Compound & Space group & Functional & Result \\
\hline
triclinic C17H19ClN2Ti & P-1, No. 2 & r2SCAN+rVV10 & mean Bader charge (N) -1.35 e; mean Bader charge (H) 0.04 e; mean Bader charge (Ti) 1.95 e; mean Bader charge (C) 0.03 e; mean Bader charge (Cl) -0.66 e \\
cubic NbFe5 & F-43m, No. 216 & DFT (r2SCAN) & mean Bader charge (Nb) 1.06 e; mean Bader charge (Fe) -0.21 e \\
triclinic Ni4Rh7Ir & P-1, No. 2 & DFT (r2SCAN) & mean Bader charge (Ni) 0.22 e; mean Bader charge (Rh) -0.09 e; mean Bader charge (Ir) -0.23 e \\
Ba4Au3Bi & I4/mmm & DFT (r2SCAN) & mean Bader charge (Ba) 1.26 e; mean Bader charge (Au) -1.18 e; mean Bader charge (Bi) -1.48 e \\
orthorhombic SrGeSe2 & Pmn2_1, No. 31 & r2SCAN+rVV10 & mean Bader charge (Sr) 1.49 e; mean Bader charge (Ge) 0.71 e; mean Bader charge (Se) -1.10 e \\
hexagonal Ti4GeC2Sb & P-6m2, No. 187 & DFT (r2SCAN) & mean Bader charge (Ti) 1.52 e; mean Bader charge (Ge) -1.04 e; mean Bader charge (C) -2.07 e; mean Bader charge (Sb) -0.90 e \\
tetragonal FeCoGa2 & I4/mmm, No. 139 & DFT (r2SCAN) & mean Bader charge (Fe) 0.01 e; mean Bader charge (Co) -0.35 e; mean Bader charge (Ga) 0.17 e \\
rhombohedral Cs3La3HfS8 & R-3m, No. 166 & r2SCAN+rVV10 & mean Bader charge (Cs) 0.81 e; mean Bader charge (La) 1.92 e; mean Bader charge (Hf) 2.28 e; mean Bader charge (S) -1.31 e \\